Simulation summary

crystal & space group & system & method & remark & result \\
\hline
tetragonal NiAuIn4 (101) & P4/mmm, No. 123 & d_slab = 7.3 Å & HSE12 & - & density of states within about 0.2 eV of the Fermi level 0.412 states/eV per atom \\
tetragonal ScPtCu (100) & I4mm, No. 107 & d_slab = 8.4 Å & LDA & - & density of states within about 0.2 eV of the Fermi level 0.470 states/eV per atom \\
rhombohedral RuRh2Pd (11-20) & R-3m, No. 166 & d_slab = 9.4 Å & vdW-DF3-opt2 & - & density of states within about 0.2 eV of the Fermi level 1.395 states/eV per atom \\
trigonal In2Te (0001) & P-3m1, No. 164 & d_slab = 16.6 Å & PBEsol & - & density of states within about 0.2 eV of the Fermi level 0.375 states/eV per atom \\
cubic Ta2WMn (110) & Fm-3m, No. 225 & d_slab = 6.6 Å & HISS & - & density of states within about 0.2 eV of the Fermi level 0.508 states/eV per atom; spin polarisation near the Fermi level -39.21 %; largest spin moment on one atom 4.055 μB \\
hexagonal TaW2MoP4 (11-20) & P-6m2, No. 187 & d_slab = 4.8 Å & optB88-vdW & - & density of states within about 0.2 eV of the Fermi level 0.477 states/eV per atom \\
tetragonal La5Ag4Al & P4/mmm, No. 123 & - & HISS & - & density of states within about 0.2 eV of the Fermi level 0.579 states/eV per atom \\
RhPt3 & I4/mmm & (100) surface, 3.9 Å film & WC & doubtful & density of states within about 0.2 eV of the Fermi level 1.530 states/eV per atom \\